DFT results

Crystal; System; Method; Remark; F 1s BE (vs. E_vac of the adsorbate-free surface, one-point calibration to experiment) [eV]
Si(111), with one CH3 on each top Si atom; "F atom (in CF2; bonded to C; one of 2 alike) of reacted CF2 (turned into C2H3F2 (with CH3 from the slab, on Si)), coverage 0.87 per nm²"; HSE06 ΔSCF on r²SCAN+rVV10 geometries; other products may be lower; 690.47
bare β-Si3N4(0001); "F atom (bonded to N; one of 3 alike) of intact adsorbed NF3, coverage 0.67 per nm²"; HSE06 ΔSCF on r²SCAN+rVV10 geometries; "its lab check passed, but had no case like this; the surface is metastable, as it has a lower form; at best metastable, as a reacted form is lower; less sure, as electrons probably drifted into a level that the hole pulls down"; 694.36
AlN(0001), with three F for every four top Al atoms; F atom (bonded to Al of the surface) of reacted CF2 (split into C (on Al and N) and 2 × F (on Al)), coverage 1.00 per nm²; HSE06 ΔSCF on r²SCAN+rVV10 geometries; "its lab check passed, but had no case like this; the slab has an unscreened polarization field; the slab's own field lowers the top's lines by roughly 0.55 eV against the substrate's; other products may be lower"; 690.55
fluorinated monoclinic HfO2(-111), with 18.3 F per nm²; "surface F atom (bonded to 2 Hf; 0.3 Å below the adsorbate-free surface's top heavy atom; one of 2 alike) beside intact adsorbed TaCl5, coverage 0.76 per nm²"; PBEsol ΔSCF on r²SCAN+rVV10 geometries; "its lab check passed, but had no case like this; the surface is metastable, as it has a lower form; partly dissociated, with a bond stretched by over 18%; a bond of the surface opens"; 692.00
bare Ge(100) in the p(2×2) buckled-dimer reconstruction; "F atom (bonded to W; one of 5 alike) of intact adsorbed WF6, coverage 0.78 per nm²"; HSE06 ΔSCF on r²SCAN+rVV10 geometries; "its lab check passed, but had no case like this; partly dissociated, with a bond stretched by over 18%; less sure, as electrons probably drifted into a level that the hole pulls down"; 689.85